Within r2SCAN with HSE06 band edges, erbium incorporated on the zinc sublattice in Zn4SeS3 (P-43m) (ordered phase of the alloy, optimal growth conditions for incorporation, chemical potentials of -2.94 eV (Er) and 0 eV (Zn) relative to their elemental references) (remark: the guest's 4f shell is frozen; not checked against measurements) is found to have a formation energy with Fermi level at valence band top (charge +1) of -0.45 eV, a formation energy with Fermi level at valence band top (charge -1) of 5.48 eV and a formation energy with Fermi level in mid gap of 1.07 eV. Interstitial C in InAl3As4 (P-43m) (an ordered alloy, in the growth that favours it most, with chemical potentials relative to the elements of 0 eV for C) was studied in r2SCAN with HSE06 band edges (remark: a lower state may be missing; not checked against measurements), where its formation energy with Fermi level at valence band top (charge +2) equals 3.54 eV, its formation energy with Fermi level at valence band top (charge +1) equals 3.53 eV, its formation energy with Fermi level at valence band top (charge 0) equals 4.45 eV, its formation energy with Fermi level at valence band top (charge -1) equals 5.70 eV, its formation energy with Fermi level at valence band top (charge -2) equals 7.82 eV and its formation energy with Fermi level in mid gap equals 4.45 eV. Within r2SCAN with HSE06 band edges, vanadium (V, which isn't a vacancy) on Al's site in GaAl3P4 (P-43m) (an ordered alloy, in the growth that favours it most, with chemical potentials relative to the elements of -1.02 eV for V and -0.67 eV for Al) (remark: not checked against measurements) is found to have a formation energy with Fermi level at valence band top (charge +2) of 1.25 eV, a formation energy with Fermi level at valence band top (charge +1) of 1.18 eV, a formation energy with Fermi level at valence band top (charge 0) of 1.54 eV, a formation energy with Fermi level at valence band top (charge -1) of 3.66 eV, a formation energy with Fermi level at valence band top (charge -2) of 6.55 eV and a formation energy with Fermi level in mid gap of 1.54 eV. Within r2SCAN with HSE06 band edges, Au on Si's site in HfSiO4 (I41/amd) (in the growth that favours it most, with chemical potentials relative to the elements of 0 eV for Au and -7.1 eV for Si) (remark: not converged with the cell's size; not checked against measurements) is found to have a formation energy with Fermi level at valence band top (charge +1) of 4.38 eV, a formation energy with Fermi level at valence band top (charge 0) of 5.85 eV, a formation energy with Fermi level at valence band top (charge -1) of 8.15 eV, a formation energy with Fermi level at valence band top (charge -2) of 11.78 eV, a formation energy with Fermi level at valence band top (charge -3) of 16.09 eV and a formation energy with Fermi level in mid gap of 4.53 eV. Re on Zr's site in HfZrO4 (P-1) (an ordered alloy, in the growth that favours it most, with chemical potentials relative to the elements of 0 eV for Re and -6.31 eV for Zr) was studied in r2SCAN with HSE06 band edges (remark: not checked against measurements), where its formation energy with Fermi level at valence band top (charge -3) equals 15.25 eV and its formation energy with Fermi level in mid gap equals 1.09 eV. Selenium incorporated on the oxygen sublattice in bixbyite Dy2O3 (at the chemical-potential limit giving the lowest formation energy, Δμ(Se) = 0 eV, Δμ(O) = -2.11 eV (elemental references)) was studied in r2SCAN with HSE06 band edges (remark: an unsure finite-size correction; the guest's 4f shell is frozen; not checked against measurements), where its formation energy with Fermi level at valence band top (charge +6) equals -4.37 eV, its formation energy with Fermi level at valence band top (charge +5) equals -3.55 eV and its formation energy with Fermi level at valence band top (charge +4) equals -3.38 eV.